Q: What does GGA-PBEsol give for hexagonal LaLi3Al2 (space group P6/mmm) (+1% uniaxial strain along [11-20]) (remark: doubtful: the cells may differ in a second way, such as a distortion that only some of them made, so their differences needn't come from the stated change)?
A: The density of states within about 0.2 eV of the Fermi energy is 0.715 states/eV per atom.

Task: estimate the TPSS result for cubic BaAlO3 (space group Pm-3m).
Answer: density of states within about 0.2 eV of the Fermi energy 0.967 states/eV per atom

Q: What does GGA-PBEsol give for AgZnIn2 (space group R-3m) (-2.4% biaxial strain in the (0001) plane)?
A: The density of states within about 0.2 eV of the Fermi energy is 0.314 states/eV per atom, the mean Fermi velocity ⟨vF⟩ is 9.452 10⁵ m/s, the E_strain is 6.838 meV atom⁻¹ and the average in-plane stress (σxx + σyy)/2 (tensile > 0) is -2.465 GPa.

Task: estimate the HSE06 hybrid DFT result for anti-CdI2-type ditantalum carbide (-4.5% biaxial strain in the (10-10) plane, other dimensions held).
Answer: density of states within about 0.2 eV of the Fermi energy 0.169 states/eV per atom

Q: What does HSE06 hybrid DFT give for Sc3CuPd (space group P2/m)?
A: The density of states within about 0.2 eV of the Fermi energy is 0.623 states/eV per atom.

Task: estimate the r2SCAN meta-GGA result for TiRhPtCu (space group Pmmm).
Answer: density of states within about 0.2 eV of the Fermi energy 0.201 states/eV per atom and mean Fermi velocity ⟨vF⟩ 4.187 10⁵ m/s

Q: What does DFT-LDA give for trigonal PdPt2NiGe2 (space group P3m1)?
A: The density of states within about 0.2 eV of the Fermi energy is 0.385 states/eV per atom.

Q: What does rVV10 give for monoclinic vanadium tribromide (VBr3) (space group C2/m) (on the lattice of VCl3)?
A: The density of states within about 0.2 eV of the Fermi energy is 0.681 states/eV per atom, the spin polarisation near the Fermi level is 100 % and the largest single-site spin moment (m_max) is 1.812 μ_B.

Q: What does r2SCAN+D3(BJ) give for NbMo2S3Se3 (space group Cm)?
A: The density of states within about 0.2 eV of the Fermi energy is 0.315 states/eV per atom.

Task: estimate the GGA-PBEsol result for Ba2SnGeO6 (space group P4/mmm) (on the lattice of Ba2SnPbO6).
Answer: density of states within about 0.2 eV of the Fermi energy 0.290 states/eV per atom

Task: estimate the rMS-RPBEl result for B2 PdAl (space group Pm-3m) (+0.5% uniaxial strain along [111]).
Answer: density of states within about 0.2 eV of the Fermi energy 0.313 states/eV per atom, mean Fermi velocity ⟨vF⟩ 10.56 10⁵ m/s, E_strain 0.241 meV atom⁻¹ and uniaxial stress σ (positive in tension) 1.133 GPa

Q: What does DFT-LDA give for tetragonal BaAg2AlSe4 (space group I-42m)?
A: The density of states within about 0.2 eV of the Fermi energy is 0.386 states/eV per atom.

Q: What does r2SCAN meta-GGA give for monoclinic Y6C2N (space group C2/m) (+1.5% biaxial strain in the (010) plane)?
A: The density of states within about 0.2 eV of the Fermi energy is 0.702 states/eV per atom, the E_strain is 4.933 meV atom⁻¹ and the average in-plane stress (σxx + σyy)/2 (tensile > 0) is 2.303 GPa.

Q: What does GGA-PBEsol give for ZrFeGa (space group P-62m)?
A: The density of states within about 0.2 eV of the Fermi energy is 0.924 states/eV per atom.

Task: estimate the MS-PBEl result for rhombohedral RuNiF6 (space group R-3) (on the lattice of FeNiF6).
Answer: density of states within about 0.2 eV of the Fermi energy 0.646 states/eV per atom, spin polarisation near the Fermi level -100 % and largest single-site spin moment (m_max) 1.764 μ_B

Task: estimate the r2SCAN meta-GGA result for monoclinic V2OF5 (space group C2) (-3.6% biaxial strain in the (001) plane) (remark: doubtful: the run may have ended in a false, metastable or unconverged electronic or spin state).
Answer: density of states within about 0.2 eV of the Fermi energy 0.427 states/eV per atom and E_strain 5.730 meV atom⁻¹